Q: What does r2SCAN+rVV10 give for OH adsorbed on bare diamond(100), with symmetric dimers (2×1) (coverage 0.99 per nm², intact)?
A: The closest bonding distance of adsorbate O to surface C is 1.40 Å and the largest O-H bond length change upon adsorption is -0.007 Å.